First-principles data

compound; space group; case; theory; remark; result
trigonal RuNiCu; P3m1, #156; substitutional silver impurity at the ruthenium site, 1-in-9 replacement; HSE06; doubtful; substitution energy E_sub 0.52 eV
SrHfO3; Pnma; K substituting for Sr, 1 in 8; HSE06; -; "net spin magnetic moment per cell 1 Bohr magnetons; largest on-site spin moment 0.103 Bohr magnetons"
orthorhombic ordered Ba0.25Sr0.75Se0.75Te0.25; Pmmm, #47; -; HSE06; -; theoretical VBM–CBM gap 2.71 eV
rhombohedral Bi2S2Se; R-3m, #166; -; LDA; -; harmonic mean of the directional hole effective masses 0.232 mₑ
Cu3NbS2Te2; Cmm2; Se substituting for S, 1 in 8; r2SCAN; -; substitution energy E_sub 0.26 eV
Hf2CrN3; Immm; (001) surface, 9.2 Å film; HSEsol; -; theoretical VBM–CBM gap 0.00 eV
monoclinic Sr5Ca2(001) surface; C2/c, #15; slab thickness = 15.9 Å; r2SCAN; -; work function φ 2.57 eV
tetragonal Sr2CaAg2; P4/mbm, #127; neutral silver on the calcium site, 30-atom supercell, elemental reference states; SevenNet-0 (machine-learned potential); -; formation energy E_f 0.02 eV